{"formula": "YScRhPt", "sg": "P4mm", "xc": "r²SCAN+SOC", "electronic density of states near the Fermi level (within about 0.4 eV) [states/eV per atom]": 0.522}
{"formula": "SrMo2Si2C", "sg": "P4/mmm", "case": "C-site P, 1 in 4", "xc": "DFT (LDA)", "electronic density of states near the Fermi level (within about 0.4 eV) [states/eV per atom]": 0.537}
{"formula": "Y3PtZn2", "sg": "P-3m1", "case": "neutral H in an interstitial position, 36-atom cell", "xc": "WC", "electronic density of states near the Fermi level (within about 0.4 eV) [states/eV per atom]": 0.620}
{"formula": "MnPSe4", "sg": "C2/m", "xc": "rVV10", "electronic density of states near the Fermi level (within about 0.4 eV) [states/eV per atom]": 0.350, "spin polarisation near the Fermi level [%]": -11.69, "largest local spin magnetic moment μ_spin [μ_B]": 2.582}
{"formula": "HfZrCr4", "sg": "F-43m", "case": "Cr-site vanadium, 1 in 16", "xc": "vdW-DF", "electronic density of states near the Fermi level (within about 0.4 eV) [states/eV per atom]": 0.874}
{"formula": "MgAg3ZnGa", "sg": "P21/m", "case": "neutral Ag antisite on the Zn site, 36-atom cell", "xc": "DFT-PBEsol", "electronic density of states near the Fermi level (within about 0.4 eV) [states/eV per atom]": 0.260}
{"formula": "Au6Sn3Bi", "sg": "Cmc21", "xc": "DFT-r2SCAN", "electronic density of states near the Fermi level (within about 0.4 eV) [states/eV per atom]": 0.328}
{"formula": "Zr2AuAg", "sg": "I4/mmm", "case": "Ag-site Cd, 1 in 8", "xc": "DFT-HSE06", "electronic density of states near the Fermi level (within about 0.4 eV) [states/eV per atom]": 0.837}